Task: estimate the r2SCAN+D3(BJ) result for Lu2OIBr (C2/m).
Answer: density 7.372 g/cm³, mean distance to the nearest neighbour 2.491 Å, lattice constant a 20.36 Å, lattice constant b 3.860 Å, lattice constant c 6.566 Å and β of the conventional cell 91.18 °

Q: What does PET-OMat-S (machine-learned potential) give for TaNbAs2 (Imm2)?
A: The formation energy is -0.59 eV per atom.

Q: What does HSE06 give for CoCu3Al3 (R3m) (remark: doubtful)?
A: The formation energy is -0.14 eV per atom.

Task: estimate the r2SCAN+D3(BJ) result for Mo2V2STe7 (P3m1) (-0.5% uniaxial strain along [0001]).
Answer: net magnetic moment 0.17 μB per atom

Task: estimate the PBEsol result for CdGd3O (R-3m) (-3% uniaxial strain along [0001], other dimensions held).
Answer: net magnetic moment 0.00 μB per atom

Task: estimate the optB86b-vdW result for Pb4PBiS (I4mm) (at 1 GPa) (remark: doubtful).
Answer: density of states within about 0.2 eV of the Fermi level 0.170 states/eV per atom

Task: estimate the PBEsol result for Co4Ru5 (I4/mmm).
Answer: volume 11.9 Å³ per atom

Task: estimate the PBEsol result for MoTlOF2 (Imma) (C2/m order).
Answer: volume 14.3 Å³ per atom

Task: estimate the r2SCAN+rVV10 result for ZrPt2Se5Te (Cm).
Answer: lattice constant a 6.371 Å, lattice constant b 11.10 Å, lattice constant c 6.530 Å, density 7.587 g/cm³, mean distance to the nearest neighbour 2.549 Å and β of the conventional cell 107.9 °

Q: What does PET-MAD-S 1.6 (machine-learned potential) give for CdSn4Se5 (I4/m) (at 1.5 GPa)?
A: The volume is 25.8 Å³ per atom.

Q: What does r2SCAN give for cubic BaTiO3 (Pm-3m) (at 16 GPa)?
A: The lattice constant a is 3.899 Å, the density is 6.534 g/cm³, the mean distance to the nearest neighbour is 2.111 Å, the shortest distance from O to its first shell of neighbours is 1.949 Å, the longest distance from O to its first shell of neighbours is 1.949 Å and the change in volume is -7.234 %.
When BaTiO3 (cubic perovskite, Pm-3m) at ambient pressure is measured, a = 4.005 Å (above 120 C) and the density is 6 g/cm³.

Q: What does vdW-DF3-opt1 give for Ti3Ni4Ge4 (Immm) (+0.5% biaxial strain in the (001) plane)?
A: The density of states within about 0.4 eV of the Fermi level is 0.608 states/eV per atom, the energy relative to the unstrained cell is 0.540 meV/atom and the mean in-plane stress, positive in tension is 1.592 GPa.

Task: estimate the r2SCAN result for VMoFe2As4 (Pm).
Answer: formation energy -0.27 eV per atom

Task: estimate the PET-OMAD-S (machine-learned potential) result for In5GaP4Sb2 (Pm).
Answer: elastic Debye temperature 246.5 K

Task: estimate the r2SCAN result for TiFe2Cd (P4/mmm) (remark: doubtful: it relaxed to a cell whose proportions differ from the given one's by over 8%).
Answer: lowest optical phonon at the zone centre (negative if imaginary) 63.62 cm⁻¹

Q: What does r2SCAN give for VRu7 (Fm-3m) (lattice fixed to that of VNi7)?
A: The bulk modulus is 814 GPa.